SiCl$_2$ adsorbed on the clean Si-Co-Si-terminated CoSi$_2$(111) surface, molecular adsorption, coverage 0.91 nm⁻² by rev-vdW-DF2 (remark: not checked against measurements) -> adsorption energy, negative when adsorption is favourable -2.42 eV
HBr/chlorinated rutile-TiO$_2$(110) (Cl_t 2.6 nm⁻², Cl_br 2.6 nm⁻²), molecular adsorption, coverage 0.87 nm⁻² by HSE06-D3//r2SCAN+rVV10 (remark: not checked against measurements; depends on the slab's thickness; at best metastable, as a reacted form is lower in r2SCAN+rVV10) -> adsorption energy, negative when adsorption is favourable -0.63 eV
H2O adsorbed on aminated monoclinic HfO2(001), with 3.8 bridging NH2 and 3.8 bridging OH per nm², coverage 0.95 per nm², intact by HSE06-D3//r2SCAN+rVV10 (remark: not checked against measurements; the surface is metastable, as it has a lower form; at best metastable, as a reacted form is lower in r2SCAN+rVV10) -> adsorption energy, negative when adsorption is favourable -0.78 eV
thiophene adsorbed on bare Ge(100), with buckled dimers (p(2×2)), coverage 0.78 per nm², intact by r2SCAN+rVV10 (remark: this method missed its lab check) -> adsorption energy, negative when adsorption is favourable -1.14 eV
MoCl5 adsorbed on bare W(110), coverage 0.88 per nm², intact by vdW-DF2 (remark: the same calculation in r2SCAN+rVV10 missed its lab check; at best metastable, as a reacted form is lower in r2SCAN+rVV10) -> adsorption energy, negative when adsorption is favourable -4.42 eV
Hf(OiPr)4 adsorbed on bare Cu(111), molecular adsorption, coverage 0.67 nm⁻² by r2SCAN+rVV10 (remark: this method missed its lab check; counts from the monomer, though the vapour can be largely dimers) -> adsorption energy, negative when adsorption is favourable -2.00 eV
ReO3Me adsorbed on α-cristobalite SiO2(101) with 4.9 single silanols per nm², molecular adsorption, coverage 0.61 nm⁻² by rev-vdW-DF2//r2SCAN+rVV10 (remark: the same calculation in r2SCAN+rVV10 missed its lab check) -> adsorption energy, negative when adsorption is favourable -0.56 eV
dichloro(tetramethylethylenediamine)cobalt adsorbed on hydroxylated α-Al2O3(0001), with 15.3 bridging OH per nm², molecular adsorption, coverage 0.73 nm⁻² by r2SCAN+rVV10 (remark: not checked against measurements) -> adsorption energy, negative when adsorption is favourable -1.11 eV
O$_2$/Ru(0001) adsorption system by rev-vdW-DF2 (remark: this method missed its lab check; some starts fell apart, so it may be short-lived) -> surface binding energy of the adsorbate, E$_b$ (negative if bound) -1.00 eV, formation energy referenced to gas-phase H$_2$O and H$_2$ 3.85 eV
InMe3 adsorbed on Si(111), with one CH3 on each top Si atom, molecular adsorption, coverage 0.87 nm⁻² by r2SCAN+rVV10 (remark: not checked against measurements) -> adsorption energy, negative when adsorption is favourable -0.49 eV
CH$_3$/Ir(211) adsorption system by rev-vdW-DF2 (remark: this method missed its lab check) -> surface binding energy of the adsorbate, E$_b$ (negative if bound) -2.71 eV, formation energy referenced to gas-phase CH$_4$ and H$_2$ -0.25 eV
AlMe2Cl adsorbed on bare rutile SnO2(110), molecular adsorption, coverage 0.78 nm⁻² by rev-vdW-DF2//r2SCAN+rVV10 (remark: not checked against measurements; depends on the slab's thickness; counts from the monomer, though the vapour can be largely dimers; at best metastable, as a reacted form is lower in r2SCAN+rVV10) -> adsorption energy, negative when adsorption is favourable -2.57 eV
CH$_3$OH/Mo(110) adsorption system by rev-vdW-DF2 (remark: this method missed its lab check) -> surface binding energy of the adsorbate, E$_b$ (negative if bound) -0.84 eV, formation energy (gas-phase references: CH$_4$, H$_2$O, H$_2$) 0.33 eV
SiBr3Cl adsorbed on Si-terminated hexagonal MoSi2(10-11) by rev-vdW-DF2 (remark: this method missed its lab check) -> surface binding energy of the adsorbate, E$_b$ (negative if bound) -0.52 eV, E$_{form}$ using HCl, SiH$_4$, HBr and H$_2$ gases as references -3.55 eV
hexafluoroacetylacetone (enol) adsorbed on θ-TaN(0001), with a full layer of NH in the places of the next N, molecular adsorption, coverage 1.12 nm⁻² by vdW-DF2 (remark: not checked against measurements; an idealized termination) -> adsorption energy, negative when adsorption is favourable -0.77 eV
hexafluorobutadiene adsorbed on TiN(111), with a full layer of O in the places of the next N, and H on one O in three, coverage 1.08 per nm², intact by vdW-DF2 (remark: not checked against measurements; an idealized termination; at best metastable, as a reacted form is lower in r2SCAN+rVV10) -> adsorption energy, negative when adsorption is favourable -0.62 eV